Q: What does DFT-r2SCAN give for Ba2 O9 Sr1 Ti3 [Cmmm, #65] (under uniaxial strain of +2.4% in the [100] direction, other dimensions fixed)?
A: The calculated minimum direct band gap is 2.279 eV.

Task: estimate the DFT-r2SCAN result for O6 Pb2 Sn1 Ti1 [P4mm, #99].
Answer: calculated minimum direct band gap 2.717 eV

Q: What does PBEsol+U give for Ca1 O6 Sr1 Ti2 [I-42m, #121]?
A: The calculated minimum direct band gap is 2.774 eV.

Experiment gives SnTe (Fm-3m) a band gap of 0.18 eV.
Q: What does B3PW91 give for rocksalt SnTe [Fm-3m, #225]?
A: The calculated minimum direct band gap is 0.309 eV.